Simulation summary

At the r2SCAN meta-GGA level, a Ga atom (bonded to 4 O; 3.40 Å from the defect) at interstitial H (charge +1; as a hydroxyl; nearest metals Ga at 2.4 Å, Ga at 2.5 Å, In at 2.5 Å, Ga at 2.7 Å and Ga at 3.3 Å) in amorphous indium-gallium oxide (1:5 In:Ga) (remark: not checked against measurements; a learned potential made the glass; without the cell's charged background, about 0.2 eV higher per unit of positive charge; with the core hole its sign may differ) shows an initial-state gallium 1s core-electron binding energy minus its mean value in the film without defects of 0.69 eV and a Ga 1s binding energy shift without final-state effects, relative to the same atom in the absence of the defect of 0.00 eV. At the r2SCAN meta-GGA level, a Ga atom (bonded to 4 O; 3.83 Å from the defect) at an O vacancy (charge +2; the missing O was bonded to 3 Ga; nearest metals Ga at 2.0 Å, Ga at 2.1 Å, Ga at 2.2 Å, In at 3.2 Å and Ga at 3.7 Å) in amorphous In-Ga oxide (In:Ga = 1:2) (remark: not checked against measurements; a learned potential made the glass; includes a lasting rearrangement of the glass; without the cell's charged background, about 0.2 eV higher per unit of positive charge; with the core hole its sign may differ) shows an initial-state gallium 1s core-electron binding energy minus its mean value in the film without defects of 0.62 eV and a Ga 1s binding energy shift without final-state effects, relative to the same atom in the absence of the defect of 0.76 eV. At the r2SCAN meta-GGA level, a Ga atom (neighbours O at 1.82, 1.87, 1.99, 2.01 and 2.03 Å; nearest metal In at 3.12 Å; 2.8 Å from the defect) at interstitial H (charge +1; as a hydroxyl; nearest metals Zn at 2.3 Å, In at 2.4 Å, Ga at 2.6 Å, In at 2.6 Å and Ga at 2.8 Å) in amorphous mixed oxide of indium, gallium and zinc in the atomic proportions 1:2:1 (remark: not checked against measurements; a learned potential made the glass; without the cell's charged background, about 0.2 eV higher per unit of positive charge; with the core hole its sign may differ) shows an initial-state gallium 1s core-electron binding energy minus its mean value in the film without defects of 0.07 eV and a Ga 1s binding energy shift without final-state effects, relative to the same atom in the absence of the defect of 0.42 eV. At the r2SCAN meta-GGA level, a Ga atom (bonded to 4 O; 3.23 Å from the defect) at interstitial H (charge -1; as a hydroxyl; nearest metals Zn at 2.3 Å, Zn at 2.4 Å, In at 3.0 Å, Ga at 3.0 Å and In at 3.0 Å) in amorphous InGaZnO₄ generated with a cooling rate of 270 K/ps (remark: not checked against measurements; a learned potential made the glass; metals trap two of the electrons, and in HSE06 such forms are almost never as stable as charge +1; without the cell's charged background, about 0.2 eV higher per unit of positive charge; with the core hole its sign may differ) shows an initial-state gallium 1s core-electron binding energy minus its mean value in the film without defects of -0.21 eV and a Ga 1s binding energy shift without final-state effects, relative to the same atom in the absence of the defect of -0.14 eV. According to r2SCAN meta-GGA, a Ga atom (bonded to 5 O; 2.85 Å from the defect) at interstitial H (charge -1; as a hydroxyl; nearest metals Ga at 2.4 Å, Ga at 2.4 Å, Ga at 2.6 Å, Ga at 2.6 Å and Ga at 2.6 Å) in non-crystalline Ga₂O₃ (remark: not checked against measurements; a learned potential made the glass; metals trap two of the electrons; includes a lasting rearrangement of the glass; without the cell's charged background, about 0.2 eV higher per unit of positive charge; with the core hole its sign may differ) has an initial-state gallium 1s core-electron binding energy minus its mean value in the film without defects of 0.06 eV and a Ga 1s binding energy shift without final-state effects, relative to the same atom in the absence of the defect of -0.04 eV. At the r2SCAN meta-GGA level, a Ga atom (bonded to 5 O; 3.46 Å from the defect) at an O vacancy (charge 0; the missing O was bonded to 3 Ga; nearest metals Ga at 1.5 Å, Ga at 1.6 Å, Ga at 2.6 Å, Ga at 3.5 Å and Zn at 3.5 Å) in amorphous In-Ga-Zn oxide (In:Ga:Zn = 1:4:1) (remark: not checked against measurements; a learned potential made the glass; with the core hole its sign may differ) shows an initial-state gallium 1s core-electron binding energy minus its mean value in the film without defects of -0.28 eV and a Ga 1s binding energy shift without final-state effects, relative to the same atom in the absence of the defect of 0.16 eV. At the r2SCAN meta-GGA level, a Ga atom (bonded to 4 O; 1.96 Å from the defect) at an O vacancy with one H 3.4 Å away (charge +1; as H on metal; the missing O was bonded to 2 Ga and 1 Zn; the metals nearest to the vacant site are Ga at 1.7 Å, Ga at 2.0 Å, Zn at 2.1 Å, Ga at 3.3 Å and Zn at 3.4 Å) in amorphous gallium-zinc oxide (2:1 Ga:Zn) (remark: not checked against measurements; a learned potential made the glass; without the cell's charged background, about 0.2 eV higher per unit of positive charge; with the core hole its sign may differ) shows an initial-state gallium 1s core-electron binding energy minus its mean value in the film without defects of 0.50 eV and a Ga 1s binding energy shift without final-state effects, relative to the same atom in the absence of the defect of 0.37 eV. According to r2SCAN meta-GGA, a Ga atom (bonded to 4 O; 3.03 Å from the defect) at an O vacancy holding two H (charge 0; as two H on metals; the missing O was bonded to 1 In, 1 Ga and 1 Zn; nearest metals Ga at 1.8 Å, Zn at 1.9 Å, In at 2.2 Å, Ga at 3.2 Å and Ga at 3.5 Å) in amorphous mixed oxide of indium, gallium and zinc in the atomic proportions 3:2:1 (remark: not checked against measurements; a learned potential made the glass; with the core hole its sign may differ) has an initial-state gallium 1s core-electron binding energy minus its mean value in the film without defects of 0.25 eV and a Ga 1s binding energy shift without final-state effects, relative to the same atom in the absence of the defect of 0.29 eV. At the r2SCAN meta-GGA level, a Ga atom (bonded to 4 O; 3.97 Å from the defect) at interstitial H (charge +1; as a hydroxyl; nearest metals Ga at 2.4 Å, Zn at 2.7 Å, Ga at 2.8 Å, Zn at 2.8 Å and Ga at 3.4 Å) in amorphous Ga-Zn oxide (Ga:Zn = 1:1) (remark: not checked against measurements; a learned potential made the glass; without the cell's charged background, about 0.2 eV higher per unit of positive charge; with the core hole its sign may differ) shows an initial-state gallium 1s core-electron binding energy minus its mean value in the film without defects of 0.22 eV and a Ga 1s binding energy shift without final-state effects, relative to the same atom in the absence of the defect of 0.00 eV. According to r2SCAN meta-GGA, a Ga atom (bonded to 5 O; 3.59 Å from the defect) at an O vacancy (charge 0; the missing O was bonded to 1 In, 2 Ga and 1 Zn; nearest metals In at 1.6 Å, Ga at 1.7 Å, Ga at 2.3 Å, Zn at 2.8 Å and Ga at 3.4 Å) in amorphous mixed oxide of indium, gallium and zinc in the atomic proportions 2:3:1 (remark: not checked against measurements; a learned potential made the glass; with the core hole its sign may differ) has an initial-state gallium 1s core-electron binding energy minus its mean value in the film without defects of 0.12 eV and a Ga 1s binding energy shift without final-state effects, relative to the same atom in the absence of the defect of -0.09 eV.